First-principles data

interstitial C at the Σ5 (310)[001] symmetric tilt grain boundary in fluorite NiSi₂, area per solute atom of 0.92 nm² by RPBE (remark: not checked against measurements) -> interstitial segregation energy from bulk NiSi₂ at the lowest-energy segregation site (negative if exothermic) -2.01 eV
Ge–H bond cleavage in Ge(OH)₃-H by H2O in aqueous solution, associative reaction in pure water with 3 more waters included explicitly by LC-ωPBE-D3(BJ)/SMD//B3LYP-D4 (remark: this method missed its lab check) -> free energy of the pre-reaction complex with respect to the isolated reactants at 25 °C 16.5 kJ/mol, relative Gibbs energy of the intermediate adduct (25 °C, separated reactants taken as zero) 82.9 kJ/mol, Gibbs energy change from the separated reactants to transition state 2 (Ge–H bond scission accompanied by hydrogen transfer) at 25 °C 148.1 kJ/mol, Gibbs free energy of the product complex relative to the separated reactants at 25 °C 5.6 kJ/mol
cubic Ag [Fm-3m], zinc replacing silver at the intrinsic stacking fault on the (111) plane by RPBE on rescaled r2SCAN geometries (VASP) (remark: not checked against measurements) -> ΔE_seg (site adjacent to the fault plane, nearest position, negative = segregation favored) -0.005 eV
amorphous TiO₂ with 4.1 OH per 100 Å² of surface, reaction OH* + aniline → NHPh* + H2O, 1.46 nm² supercell, gas pressure 10 Pa by transition-state theory on r2SCAN+rVV10 (remark: this method missed its lab check on sticking probabilities; one patch of a glass that a learned potential made) -> log10 of the net rate per site in s⁻¹ at 150 °C, ignoring competing reactions 0.7, log10 of the net rate per site in s⁻¹ at 250 °C, ignoring competing reactions 0.9, log10 of the net rate per site in s⁻¹ at 350 °C, ignoring competing reactions 0.6, log10 of the net rate per site in s⁻¹ at 450 °C, ignoring competing reactions 0.4
pristine Co(0001), surface Co atom (bonded to 9 Co, and to F of the adsorbate; 0.1 Å above the adsorbate-free surface's top heavy atom; one of 4 alike) beside reacted XeF2 (split into Xe (with no bond to the surface) and 2 × F (on Co)), coverage 1.19 × 10¹⁴ cm⁻² by r2SCAN ΔSCF on r2SCAN+rVV10 geometries (remark: its lab check passed, but had no case like this; other products may be lower; about the mean of a spin-split line) -> ΔEB(Co 2p3/2) relative to the substrate line -0.11 eV, initial-state contribution to the substrate-referenced cobalt 2p3/2 binding-energy shift -0.17 eV, final-state component of the Co 2p3/2 CLS (referenced to the substrate line) 0.06 eV
Si(100)-(2×1) with two Cl per dimer, one on each dimer atom, reaction Cl* + GeH4 → H* + GeH3Cl, 1.18 nm² supercell by rev-vdW-DF2//r2SCAN+rVV10 (remark: r2SCAN+rVV10 missed its lab check on barriers) -> ETS − EIS, with the adsorbed state as initial state (IS) 1.53 eV, transition-state level, with the zero of energy at the separated reactants 1.40 eV
C in place of one Si atom in the top plane of the Si-terminated CoSi2(111) surface by RPBE on rescaled rev-vdW-DF2 geometries (remark: the same calculation in rev-vdW-DF2 missed its lab check on pure metals; the thin clean slab is slightly more stable with its upper planes slid) -> E_sub (C from CH₄(g) − 2 H₂(g), Si to Si(s)) 3.86 eV
bare alpha-Al₂O₃ (0001), N atom (bonded to 2 C and Zr, and to Al of the surface; one of 3 alike) of intact adsorbed Zr(NMe2)4, coverage 0.73 × 10¹⁴ cm⁻² by r2SCAN ΔSCF on r2SCAN+rVV10 geometries (remark: its lab check passed, but had no case like this) -> N 1s BE (vs. E_vac of the adsorbate-free surface, one-point calibration to experiment) 403.64 eV